When NbWMo2Se8 (Cm) is calculated with GFN1-xTB (tight binding), the density of states within about 0.4 eV of the Fermi level is 0.453 states/eV per atom.